Computed values

Within DFT-PBEsol, Ba2MgUO6 [Fm-3m] (+3% biaxial strain in the (111) plane) is found to have a theoretical electronic band gap of 2.04 eV.
Mg4RbPAs2 [P4/mmm] was studied in DFT-PBEsol, where its theoretical electronic band gap equals 1.16 eV.
ordered Sr0.25Ca0.75Cu [P3m1] (-2% uniaxial strain along [1-100]) was studied in DFT-r2SCAN, where its mean density of states in a window of roughly ±0.2 eV centred on E_F equals 0.527 states/eV per atom, its strain-induced change in total energy equals 1.995 meV per atom and its tension-positive uniaxial stress equals -1.039 GPa.
Ag2CaS2 [P-3m1] (at 10 GPa) was studied in WC+SOC, where its orientationally averaged effective hole mass (harmonic average) equals 0.381 mₑ.
Sc6MnAs2 [P-62m] was studied in PET-OMat-S (machine-learned potential) (remark: without LO-TO splitting), where its highest Γ-point phonon frequency equals 256 cm-1.
alpha-quartz GeO2 [P3121] (-3% uniaxial strain along [0001], other dimensions held) was studied in AM05 (remark: doubtful), where its orientationally averaged effective hole mass (harmonic average) equals 4.081 mₑ.
CuAg9 [C2/m] (-1% uniaxial strain along [001]) was studied in PET-OMat-S (machine-learned potential), where its strain-induced change in total energy equals 0.274 meV per atom and its tension-positive uniaxial stress equals -0.495 GPa.
Within DFT-r2SCAN, Cd7Se3Te4 [R3m] is found to have a conduction-band effective mass of 0.09 mₑ.
HfCuIr2Co2Al2 [P-4m2] (-3% biaxial strain in the (001) plane) was studied in DFT-PBEsol, where its mean atomic volume equals 13.1 Å^3/atom.
BiTaO4 [P2/c] was studied in DFT-r2SCAN, where its v_t (polycrystal) equals 2.496 km/s and its Debye temperature from elastic constants equals 349.8 K.
Ni2CoFe3 [C2/m] (on the lattice of Fe3CoPd2) was studied in DFT-PBEsol, where its K_0 equals 102 GPa.
Ti3Se4 [C2/m] (at 4 GPa) was studied in DFT-PBEsol (remark: doubtful), where its magnetization M equals 0.00 μB/atom.